According to PBE0-D3(BJ)//ωB97X-D3(BJ), the reactant complex of the gas-phase oxidative addition Rh(acac)(cod) + CH3OH → RhH(CH3O)(acac)(cod) (singlet; acac: acetylacetonate, cod: 1,5-cyclooctadiene) (remark: not checked against measurements) has an enthalpy at 298 K relative to the separated reactants of -27.4 kJ/mol.
At the HSE06 on r2SCAN geometries level, an O atom (neighbours Ga at 1.91 Å (which has 4 O), Zn at 1.92 Å (2 O), Zn at 2.12 Å (4 O), In at 2.27 Å (6 O); 3.37 Å from the defect) at an O vacancy holding one H (charge 0; as H on metal; the missing O was bonded to 1 In and 2 Zn; nearest metals Zn at 1.5 Å, Zn at 2.2 Å, In at 2.3 Å, Ga at 3.0 Å and Zn at 3.4 Å) in reduced-density amorphous InGaZnO4 (ρ = 5.53 g cm⁻³) (remark: a learned potential made the glass; it may ionize in a larger cell; this form is never the stable one in HSE06) shows a net s spin on the atom (in its PAW sphere) of 0.006 electrons and a net p spin on the atom (in its PAW sphere) of 0.031 electrons.
At the DFT-HSE06 level, a near-interface Si_C defect in SiO2/4H-SiC(1-100) (0.2 Å into the amorphous SiO2 from interface 2, at a site bonded to 1 O + 3 Si, Fermi level at the VBM of 4H-SiC, against Si and graphite) (remark: one site in one model; not checked against measurements) shows a formation energy (charge +2) of -0.51 eV, a formation energy (charge 0) of 0.19 eV, a formation energy (charge -1) of 3.70 eV and a formation energy (charge -2) of 7.57 eV.
According to DD-PBE0 on HSE06 geometries, Hf on Si's site next to Mg on Si's site in α-quartz SiO2 [P3221] (charge -1, spin 1/2, about C1 symmetry, nucleus: Si with 4 O at 1.61 to 1.65 Å, 4.15 Å from the atom with the most spin) (remark: HSE06, which gave the structure, may spread the hole too far) has a net spin on the atom (in its Voronoi cell) of 0.000 electrons.
According to r2SCAN+rVV10, a single W adatom on Ru(1 ML, pseudomorphic)/Mo(110) (remark: this method missed its lab check on metal adatoms; probably depends on the cell's size; the added element's arrangement is assumed) has an adsorption energy from the free atom (negative if bound) of -6.965 eV.
At the r2SCAN+rVV10//rev-vdW-DF2 level, AlH(CH3)2* dissociation to Al(CH3)2* and H* on the Al/Sc-terminated Al3Sc(111) surface at a preadsorbed Br coverage of 8.6 nm⁻² (simulation cell of 1.16 nm² in the surface plane) (remark: the same calculation in rev-vdW-DF2 missed its lab check on clean surfaces' barriers; the layer rearranges into a higher form than its reference, and a lower one may exist; an adsorbed state may be short-lived; the saddle has no imaginary mode on a rigid slab) shows a reverse activation barrier from the separately adsorbed products of 0.63 eV.
According to PBE0-D3(BJ)/SMD//B3LYP-D4 with no outer waters, the aqueous conversion of [Ce(C3H3O4)(H2O)7]³⁺ (tricapped trigonal prismatic, singlet, ligand bound by 2 carboxyl O, protonated at carboxyl O) to [Ce(C3H3O4)(H2O)8]³⁺ (tricapped trigonal prismatic, singlet, ligand bound by 1 carboxyl O, protonated at carboxyl O) (balanced by liquid water; ligand, in any protonation state: malonate) (remark: not checked against measurements) has a standard Gibbs energy change at 25 °C of 4.6 kJ/mol.
At the DFT-r2SCAN level, an O atom (bonded to 1 Ga and 2 Zn; to 1 Ga and 3 Zn without the defect; 3.33 Å from the defect) at interstitial H (charge -1; as a hydroxyl; nearest metals Zn at 2.5 Å, Ga at 2.6 Å, Ga at 2.6 Å, Zn at 2.7 Å and Zn at 2.9 Å) in a-Ga-Zn-O (cation ratio Ga:Zn = 1:1) (remark: not checked against measurements; a learned potential made the glass; metals trap two of the electrons; without the cell's charged background, about 0.2 eV higher per unit of positive charge; with the core hole its sign may differ) shows an initial-state O 1s binding-energy shift (relative to its element's mean in the defect-free film) of -0.32 eV and an initial-state O 1s binding-energy shift (relative to the same atom without the defect) of -0.63 eV.
According to PBEsol on HSE06 geometries, the point defect Ag_Mg in MgO (charge +2, spin 1/2, about D4h symmetry, nucleus: O with 1 Ag at 2.02 Å and 5 Mg at 2.15 to 2.27 Å, 2.02 Å from the atom with the most spin, mean of 4 alike) has an isotropic ¹⁷O hyperfine coupling a of -9.03 MHz, an axial ¹⁷O hyperfine coupling b (A∥ = a + 2b) of -6.46 MHz, a quadrupole coupling eQVzz/h of ¹⁷O of -7.96 MHz and a net spin on the atom (in its Voronoi cell) of 0.036 electrons.
At the DFT-HSE06 level, the point defect Cd_In in bixbyite In2O3 (charge +1, spin 1, on the In site with 6 O at a mean 2.19 Å, about C2 symmetry, nucleus: In with 6 O at 2.13 to 2.19 Å, 2.19 Å from the atom with the most spin, mean of 2 alike) (remark: a lower, rearranged state exists; the isotropic part lacks core polarization) shows an isotropic ¹¹⁵In hyperfine coupling a of -71.7 MHz and an axial ¹¹⁵In hyperfine coupling b (A∥ = a + 2b) of -1.39 MHz.
According to DFT-HSE06, vanadium (V, which isn't a vacancy) on Al's site in alpha-Al2O3 [R-3c] (charge -1, spin 3/2, about C3 symmetry, nucleus: Al with 6 O at 1.86 to 1.99 Å, 3.51 Å from the atom with the most spin, mean of 3 alike) (remark: the isotropic part lacks core polarization) has a principal ²⁷Al hyperfine value (smallest in size) of 3.49 MHz, a principal ²⁷Al hyperfine value (middle in size) of 3.54 MHz and a principal ²⁷Al hyperfine value (largest in size) of 5.34 MHz.
According to r2SCAN+rVV10//rev-vdW-DF2, an adlayer of NO on Ir(100) (1.19 nm² cell) has a mean adsorption energy per adsorbate (negative if bound) (0.8 per nm²) of -2.65 eV, a mean adsorption energy per adsorbate (negative if bound) (3.4 per nm²) of -2.69 eV, a mean adsorption energy per adsorbate (negative if bound) (5.0 per nm²) of -2.65 eV, a mean adsorption energy per adsorbate (negative if bound) (6.7 per nm²) of -2.63 eV, a mean adsorption energy per adsorbate (negative if bound) (8.4 per nm²) of -2.59 eV and a mean adsorption energy per adsorbate (negative if bound) (10.1 per nm²) of -2.56 eV.
According to r2SCAN + Kubo-Greenwood on PBEsol geometries, randomly placed Cl atoms on Si sites in RhSi [Pnma] (6.0 per 100 lattice sites, or 12% of the Si sites, atoms at rest, averaged over directions) (remark: the host has few or slow carriers, so it may be off severalfold; a cell changed shape, which a film might not allow) has a residual resistivity of 273 μΩ cm and a residual resistivity per defect concentration of 46 μΩ cm per % of sites.
According to rev-vdW-DF2, SiH3/CH3-covered δ-Ni2Si(100) (b < a < c, Ni-terminated, 7.6 CH3/nm²) (simulation cell of 1.05 nm² in the surface plane) (remark: this method missed its lab check on clean surfaces; the search may have missed a lower arrangement of the layer) has a formation energy (against SiH4(g) and H2(g)) of -0.22 eV and a change in adsorption energy from the clean surface (positive if weaker) of 1.65 eV.
According to r2SCAN ΔSCF on r2SCAN+rVV10 geometries, a C atom (in C5MoO5; bonded to O and Mo) of reacted Mo(CO)6 (split into C5MoO5 (on Pt) and CO (on Pt)) on clean Pt(111) surface (surface coverage 0.94 nm⁻²) (remark: not checked against measurements; other products may be lower) has an initial-state part of the C 1s shift (relative to C bonded to O and Mo in gaseous hexacarbonylmolybdenum, after adding the adsorbate-free surface's work function) of 0.89 eV.
According to RPBE//r2SCAN+rVV10, the removal of one surface atom as TiF4(g) on initially bare tetragonal SrTiO3(001), SrO-ended, after replacing 5.0 O per nm² by 2 F each (1.21 nm² cell) (remark: not checked against measurements; a rebuilt layer, which a real surface needn't reach; an upper bound) has a removal energy (at the easiest site found, with any ligands taken from the surface) of 5.14 eV.
At the B3LYP-D4/C-PCM level, the second transition state in the aqueous cleavage of the Si-O bond of Si(CH3)2(OH)-OSi(OH)3 (a cluster model of a low-k organosilicate) by F⁻ with NH4⁺ (3 further explicit waters, etchant at 1 mol/L, its parts already together, associative path; at this point: Si-O breaks and H transfer) shows a Si-O distance (bond to the leaving group) of 2.377 Å and a magnitude of the imaginary frequency of 108 cm-1.
At the r2SCAN+rVV10 level, single-layer MoS2 with 1.4 adsorbed H atoms per nm² (lateral cell area of 1.40 nm²) (remark: from a provisional projection) shows a mean ICOHP of the intact back bonds to Mo before the modification (surface S bonded to 2 H of the added atoms) of -3.46 eV and a mean ICOHP of the intact back bonds to Mo after the modification (surface S bonded to 2 H of the added atoms) of -2.55 eV.
At the r2SCAN on r2SCAN+rVV10 geometries level, a surface Ru atom (bonded to 9 Ru, and to Cl of the adsorbate; level with the adsorbate-free surface's top heavy atom; one of 5 alike) beside the adsorbed product of the step SiCl4 → SiCl3* + Cl* on clean Ru(0001) surface (surface coverage 0.99 nm⁻²) (remark: the product may have lower forms) shows a Bader charge of Ru (ground state) of 0.08 e, a Bader charge of Ru (with the core hole, counting its charge) of -0.20 e and a range of the initial-state Ru 3d5/2 shifts over the like atoms (highest less lowest) of 0.05 eV.
At the DFT-PBEsol level, polar orthorhombic (Pca21) HfO2 with La on 3.12% of the cation sites and V on 3.12% of the cation sites (stress-free, one quasi-random Hf30LaVO64 cell, uniform polarization reversal with the polar and spacer layers swapping roles) (remark: not checked against measurements; another path to the same state is lower) shows a switching barrier of 64.2 meV per formula unit.
At the LAK on r2SCAN geometries level, F-43m GaSb containing 5.5×10²⁰ cm⁻³ of Bi_Sb defects (3.12% of Sb sites) (neutral dopants in a periodic supercell, lattice constants fixed at the undoped r2SCAN+rVV10 values, without SOC) (remark: not checked against measurements) shows a dopant scattering potential for electrons (rms matrix element times cell volume, between states 0.89 Å⁻¹ apart and 0.14 eV from the band edge) of 31 eV Å³.
At the PBEsol on r2SCAN geometries level, dissolved Y in PtAl2 [Fm-3m] (rich limits set by the pure elements or spontaneous vacancies, ignoring other compounds) (remark: the same calculation in r2SCAN missed its lab check; may not be converged with the cell's size; this route is in doubt) shows an equilibrium activation energy of diffusion by Al vacancies, from its most stable site (Pt-rich) of 1.58 eV and an equilibrium activation energy of diffusion by Al vacancies, from its most stable site (Al-rich) of 2.88 eV.
According to rev-vdW-DF2, CHCHCCHCHCO* → CHCHCCHCH* + CO* on Rh(100) (remark: not checked against measurements) has a reaction energy (each species adsorbed separately) of -0.57 eV.
According to LAK on r2SCAN geometries, an O atom (bonded to 1 In, 1 Ga and 1 Zn; 3.99 Å from the defect) at an O vacancy holding two H (charge +2; as one H on metal and a hydroxyl; the missing O was bonded to 2 In and 2 Zn; nearest metals In at 2.1 Å, In at 2.2 Å, Zn at 2.6 Å, Zn at 3.1 Å and Zn at 3.2 Å) in amorphous In-Ga-Zn-O (In:Ga:Zn = 2:1:3) (remark: such values missed their lab check; a learned potential made the glass) has a quadrupole coupling C_Q of ¹⁷O of 5.30 MHz.
According to DFT-r2SCAN, diffusion of the interstitial O along the coincidence interface of Al3Sc(111) with Ti(0001) (matched at 1:4 surface cells, rotated by 0°, Ti strained by -1.6% and -1.6%) (remark: this method missed its lab check; an idealized interface; the defect probably lies lower away from the interface) has a migration barrier (along [10-1]) of 1.05 eV, a migration barrier (along [-12-1]) of 1.05 eV, a migration barrier in the easiest direction minus the bulk's of 0.46 eV and a migration barrier in the easiest direction minus the bulk's, plus the segregation energy of -1.11 eV.
According to r2SCAN on rescaled PBEsol geometries, a free-standing wire, 0.48 nm across and running along [100], of Ni [Fm-3m, no. 225] (6 atoms per unit cell) has a largest atomic magnetic moment of 0.91 μB, a lowest atomic magnetic moment (negative if opposed to the largest) of 0.81 μB and a net sum of the atomic magnetic moments (per 6-atom cell) of 5.26 μB.
According to RPBE, SrF2 [Fm-3m] (fluorite-type structure, in shear on (111) along [11-2], other stresses relaxed) has a true shear stress (at 1.4% shear strain) of 0.44 GPa, a true shear stress (at 3.5% shear strain) of 1.07 GPa, a true shear stress (at 7% shear strain) of 2.12 GPa, a true shear stress (at 10.5% shear strain) of 3.11 GPa, a true shear stress (at 14% shear strain) of 4.04 GPa and a true shear stress (at 17.5% shear strain) of 4.85 GPa.
According to RPBE//rev-vdW-DF2, Si2Cl6 on Si-precovered (8.9 nm⁻²), Si-terminated Mo3Si(110) (simulation cell of 1.35 nm² in the surface plane) (remark: the same calculation in rev-vdW-DF2 missed its lab check on clean surfaces; it binds differently on the clean surface) has a change in adsorption energy from the clean surface (positive if weaker) of -0.51 eV.
According to optB86b-vdW on r2SCAN geometries, Hf diffusion via vacancies in Al [Fm-3m, no. 225] (occupying the Al lattice site, associated with a missing Al atom) (remark: not checked against measurements) has a migration barrier (in all three dimensions) of 1.38 eV, a top of the highest hop in which the guest moves (above the lowest guest-vacancy pair) of 1.38 eV and a solute-vacancy binding energy (positive if they attract) of 0.09 eV.
At the r2SCAN with HSE06 band edges + a polaron self-interaction correction level, the point defect Mg_Si in zircon-type HfSiO4 (remark: the host's gap may be too narrow; the carriers probably lie mostly on the host's atoms) shows a transition level above valence band (-1/-2) of 1.90 eV and a transition level below conduction band (-1/-2) of 5.35 eV.
According to DFT-HSE06, substitutional N on the Si site with added H near the Si3N4/Si(001) interface (depth in Si = 2.1 Å, relative to interface 1) (remark: one site in one model; one charge is only metastable; includes a wider rearrangement of the stack; this method missed its lab check) has a transition level above valence band of Si (+2/0) of -0.35 eV and a transition level above valence band of Si (+1/0) of -0.74 eV.
At the PW6B95-D3(BJ)//ωB97X-D3(BJ) level, gas-phase abstraction from Si(OCH3)4 by NH2 to form Si(OCH2)(OCH3)3 and NH3 (remark: the same calculation in ωB97M-V missed its lab check on activation energies) shows an activation enthalpy at 298 K (from separated reactants, doublet path) of 14.0 kJ/mol.